{"compound": "Au2 Ca1 Mg1", "space_group": "P4/mmm", "method": "PBEsol", "bulk modulus [GPa]": 71}
{"compound": "ScIn2AlN4", "space_group": "Cmmm", "method": "PBEsol", "bulk modulus [GPa]": 203}
{"compound": "Au5 Sc1", "space_group": "P6̄2m", "method": "HSE06", "bulk modulus [GPa]": 132}
{"compound": "I3 Li6 N1", "space_group": "P3̄m1", "method": "MACE-MPA-0 (machine-learned potential)", "bulk modulus [GPa]": 27}
{"compound": "Br4 Cs1 I2 In2 Y1", "space_group": "P1", "method": "PBEsol", "bulk modulus [GPa]": 9}
{"compound": "Ni1 P2", "space_group": "P2₁/c", "method": "PET-OMAD-S (machine-learned potential)", "bulk modulus [GPa]": 129}
{"compound": "Al2 Co1 Rh1", "space_group": "Fm3̄m", "method": "BEEF-vdW", "bulk modulus [GPa]": 181}
{"compound": "In3Ga2AlP6", "space_group": "Pmm2", "method": "PBEsol", "bulk modulus [GPa]": 75}
{"compound": "Ge1 Mg1 N2", "space_group": "I4̄2d", "method": "MACE-MPA-0 (machine-learned potential)", "bulk modulus [GPa]": 146}
{"compound": "Al4 In2 S1 Se5", "space_group": "Cm", "method": "rVV10", "bulk modulus [GPa]": 27}
{"compound": "Hg4Se3Te", "space_group": "P3m1", "method": "PET-MAD-S 1.6 (machine-learned potential)", "bulk modulus [GPa]": 44}
{"compound": "Mg4IrRhSn2", "space_group": "P-6m2", "method": "PET-OMAD-S (machine-learned potential)", "bulk modulus [GPa]": 93}
{"compound": "In3Ga2P2As3", "space_group": "C2", "method": "PET-MAD-S 1.6 (machine-learned potential)", "bulk modulus [GPa]": 62}
{"compound": "Mg1 O7 Zn6", "space_group": "R3m", "method": "PET-OMat-S (machine-learned potential)", "bulk modulus [GPa]": 126}
{"compound": "Ge1 S6 Sc2 Si1", "space_group": "R3", "method": "rVV10", "bulk modulus [GPa]": 37}
{"compound": "Ag1 Hf1 Zr1", "space_group": "P4/nmm", "method": "PBEsol", "bulk modulus [GPa]": 111}